Task: estimate the SG4 result for PbGe3Te12 in I4/mmm.
Answer: ΔH_f 0.0 eV per atom

Task: estimate the HSE06 result for the (100) face of BaRu2O6 in Pbam (12.0 Å film) (remark: doubtful: it includes the strain energy of another functional's geometry).
Answer: E_surf 0.7 J m⁻²

Q: What does optB86b-vdW give for tantalum at the molybdenum position in ordered W0.875Mo0.125 in R-3m (1 in 4) (remark: doubtful: it includes the strain energy of another functional's geometry)?
A: The substitution energy E_sub is -0.5 eV.

Task: estimate the PBEsol result for Fe3Al4 in I4/mmm.
Answer: cell parameter a 2.972 Å, c 19.65 Å, volumetric mass density 5.271 g/cm3, ⟨d_NN⟩ 2.457 Å and shortest nearest-neighbor distance 2.450 Å

Q: What does HSE06 give for the (001) face of YZn2Ge2 in Cmcm (6.0 Å film)?
A: The density of states within about 0.2 eV of the Fermi energy is 0.447 states/eV per atom.

Task: estimate the PBEsol result for CoNi3Cu4 in R3m.
Answer: atomic volume 11 Å^3/atom

Q: What does r2SCAN give for Zn substituting for Co (site 3 of 7) in FeCo7Ni2 in P3m1 (14.3% Zn)?
A: The density of states within about 0.4 eV of the Fermi energy is 0.642 states/eV per atom, the spin polarisation of the electronic states near the Fermi level is -57.22 % and the maximum local spin moment is 2.755 μ_B.

Task: estimate the PET-MAD-S 1.6 (machine-learned potential) result for Zr3Pt3ZnGa2 in Amm2.
Answer: atomic volume 18 Å^3/atom